AgNi2Co3(11-20) slab (P-6m2), 3.8 Å thin film by DFT-r2SCAN → work function φ 4.37 eV
CdZnLi8N4 (P2/m) by DFT-r2SCAN → enthalpy of formation -0.45 eV per atom
InHgCuTe3(010) slab (Cm), 4.4 Å thin film by DFT-PBEsol → specific surface energy 0.25 J m⁻²
CuInSn (P42/mmc), (101) surface, 10.9 Å film by DFT-PBEsol → density of states N(E) averaged over approximately E_F ± 0.2 eV 0.376 states/eV per atom
PbCs2F6(11-20) slab (P-3m1), 12.8 Å thin film by DFT-r2SCAN → specific surface energy 0.29 J m⁻²
bixbyite In2O3 (Ia-3), Rh substituting for In (site 1 of 2), 1 in 16 by DFT-HSE06 → calculated energy gap between occupied and unoccupied states 1.840 eV
V4GeSe8 (F-43m), Ga_Ge, 1 out of 4 by DFT-PBEsol → density of states N(E) averaged over approximately E_F ± 0.4 eV 0.493 states/eV per atom, spin polarization ratio near the Fermi energy -13.56 %, largest on-site spin moment 1.032 Bohr magnetons
Bi2S2Te (R3m) by DFT (LDA) → hole effective mass m_h* harmonically averaged over directions 0.386 m0
Ge2Si(100) slab (Cmc21), 11.8 Å film with H-terminated surfaces by TASK → ionization potential 4.50 eV
ε-Ti2N (P42/mnm), neutral H interstitial, 24-atom cell, Ti-rich by DFT-PBEsol → E_f -0.67 eV
tantalum phosphide (I41md), Cl_P, 1 out of 18 by DFT-r2SCAN (remark: doubtful) → substitution energy E_sub 2.19 eV
NbTa4C4 (I4/m), S_C, 1 out of 16 by r²SCAN+rVV10 → substitution energy E_sub 1.53 eV
rubidium hexafluorosilicate(110) slab (Fm-3m), 11.9 Å thin film by HSE06@PBE → ionization potential 9.86 eV
Sb2Se2Te (R3m), P_Sb (next to 3 Se and 3 Te), 1 out of 14 by SCAN (remark: doubtful: it includes the strain energy of another functional's geometry) → substitution energy E_sub 0.77 eV
La5As4S (I4/mmm), (110) surface, 6.1 Å film by TM → density of states N(E) averaged over approximately E_F ± 0.2 eV 0.328 states/eV per atom
Ta3Mo (P21/m) by DFT-r2SCAN → unit-cell edge length a 5.411 Å, cell parameter along the b axis 4.617 Å, c 5.646 Å, calculated density 15.29 g/cm³, mean nearest-neighbour distance 2.745 Å, β (conventional cell) 100.4 °
In2ScNaCl6 (R3), V_In^× (site 1 of 2), 30-atom cell, μ_i = μ_i(pure element) by DFT-HSE06 (remark: doubtful: it includes the strain energy of another functional's geometry) → E_f 1.56 eV
OsK2CsO4(100) slab (I-4m2), 6.4 Å thin film by DFT-PBEsol → magnetic moment per atom 0.12 Bohr magnetons per atom
NbTaCAs (P-6m2) by DFT-r2SCAN → density of states N(E) averaged over approximately E_F ± 0.4 eV 0.322 states/eV per atom
AlSr(11-20) slab (R-3m), 4.5 Å thin film by HSE03 (remark: doubtful: it includes the strain energy of another functional's geometry) → specific surface energy 0.67 J m⁻²
ordered Mg0.5Hg0.5S(010) slab (Cm), 9.4 Å thin film by HISS (remark: doubtful: the cell's symmetry or starting geometry may have kept it from a lower structure) → electron affinity χ 3.90 eV
Fe4Co5 (I4/mmm), Mn substituting for Fe, 1 in 12 by DFT-PBEsol → density of states N(E) averaged over approximately E_F ± 0.4 eV 0.932 states/eV per atom, spin polarization ratio near the Fermi energy -53.99 %, total spin moment per cell 57.6 Bohr magnetons, largest on-site spin moment 2.798 Bohr magnetons
ZrS2Br2 (C2/m), sheet, 1 layer by SevenNet-0+D3(BJ) (machine-learned potential) → cleaving energy 0.26 J m⁻²
Ti4CSb2P (P-3m1) by SCAN+rVV10 → density of states N(E) averaged over approximately E_F ± 0.4 eV 0.596 states/eV per atom
chalcopyrite silver aluminum telluride, Fe_Ag, 1 out of 8 by SCAN+rVV10 → total spin moment per cell 3 Bohr magnetons, largest on-site spin moment 2.782 Bohr magnetons
Ba2PtZn2 (C2/m), Ni substituting for Pt, 1 in 6 by DFT-PBEsol → substitution energy E_sub 1.66 eV
Mn4Sr2Si3Ge (Amm2) by PBEsol+DMFT → maximum long-time d-shell magnetic moment in the paramagnetic phase 3.330 Bohr magnetons, largest equal-time local magnetic moment of any d shell 3.521 Bohr magnetons
Ag4BaSb2(001) slab (P42/mnm), 11.2 Å thin film by r²SCAN+SOC → work function φ 3.99 eV
SnCu2Cl6 (R-3) by r²SCAN+D3(BJ) → enthalpy of formation -0.93 eV per atom
CuMgP(001) slab (P4/nmm), 6.1 Å thin film by mTASK → calculated bandgap energy 1.72 eV
V2AgLi3K2O8 (P-4) by MACE-MPA-0+D3(BJ) (machine-learned potential) → volume per atom 13.2 Å³/atom
MnCu2AgSe4 (I-42m), S_Se, doped with 25% sulfur by PBEsol+DMFT → maximum long-time d-shell magnetic moment in the paramagnetic phase 2.608 Bohr magnetons, largest equal-time local magnetic moment of any d shell 3.047 Bohr magnetons